Calculations on the aqueous cleavage of the Sn-O bond of Sn(OH)F2-OSn(OH)3 (a cluster model of SnO2) by HF (3 further explicit waters, etchant at 1 mol/L, a path on which the metal first binds the new group) with LC-ωPBE-D3(BJ)/SMD//B3LYP-D4 (remark: this method missed its lab check; the change with temperature is unreliable; the metal has fewer neighbors than in many solids, so may react far more easily than its film; the metal may hold too few waters; ωB97M-V's barriers on metals are below measured ones; forms with a further bridge, which can be much lower, were left out) yield a common logarithm of the transition-state theory (TST) rate per bond per second in 1 molar etchant at 80 °C of 3.2.